Calculated properties

We ran PET-OMat-S (machine-learned potential) on GaBP2 [P-4m2, #115] and found that its volume is 15.9 Å³/atom. We ran r2SCAN+rVV10 on NiCr2In3O6 [C2/m, #12] (remark: not the ground state) and found that its formation energy is -1.64 eV/atom. When wurtzite zinc selenide (+1% uniaxial strain along [11-20]) is calculated with DFT-HSE06, the theoretical band gap is 2.43 eV. In the lab, unstrained ZnSe (wurtzite, P63mc) shows a band gap of 2.79 eV (300 K, direct, light polarized normal to c, photoconductivity). When AlSrF6 [Fm-3m, #225] (on the lattice of CaAlF6) is calculated with mBEEF, the density of states within about 0.2 eV of the Fermi level is 1.552 states/eV per atom.